Calculated properties

compound  symmetry  system  method  result
La2Ni3P4  P-4m2  neutral Ni vacancy (site 2 of 3), 36-atom cell  GAM  near-Fermi-level density of states (DOS, window half-width ≈ 0.4 eV) 0.459 states/eV per atom
Y₄AgZn (110)  No. 123  5.0 Å thick layer  HSE06  calculated E_gap 0.0 eV
Hf₃MnIr₂  No. 123  -  HSE03  calculated E_gap 0.0 eV
KLiS  -  slab cut parallel to the (100) plane, thickness ~13 Å, Cs replacing the outermost K atoms  PBEsol  mean nearest-neighbour distance 2.650 Å; thickness d from the bottommost to the topmost atom 11.65 Å; nearest-neighbour separation between a substitutional atom and the host film 3.320 Å